Simulation summary

ZrNbPt12Sb2 (I4/mmm); r2SCAN meta-GGA; density of states within about 0.4 eV of the Fermi energy 0.585 states/eV per atom; Hill shear modulus 55.23 GPa; Young's modulus (Voigt–Reuss–Hill average) 152.8 GPa; c11 271.6 GPa; c12 189.3 GPa; c13 186.3 GPa
TaV5Rh2 (P-4m2), +1% biaxial strain in the (001) plane; r2SCAN meta-GGA; strain energy 4.032 meV per atom; average in-plane stress (σxx + σyy)/2 (tensile > 0) 4.753 GPa
perovskite bismuth indate (Pna21), +0.75% (100) biaxial strain; HSE06 hybrid DFT; theoretical electronic band gap 4.18 eV
PtPdSi4 (R-3m); HSE06 hybrid DFT (remark: doubtful: it includes the strain energy of another functional's geometry); enthalpy of formation -0.35 eV per atom
disodium oxide (P42/mnm); HSE06 hybrid DFT (remark: doubtful: it includes the strain energy of another functional's geometry); enthalpy of formation -1.18 eV per atom [expt.: Na2O (Fm-3m): formation enthalpy -99.45 kcal/mol (291 K)]
OsAlO4 (P21/c); r2SCAN meta-GGA; density of states within about 0.4 eV of the Fermi energy 0.375 states/eV per atom; spin polarisation near the Fermi level -25.98 %; maximum atom-resolved spin moment 0.802 μB
IrCo (Pm-3m), using the IrAl cell parameters; revTPSS; total magnetic moment per atom 1.53 μ_B/atom
Cs2InSb (P21/m), +0.5% uniaxial strain along [010]; mTASK; theoretical direct gap Eg,dir 1.593 eV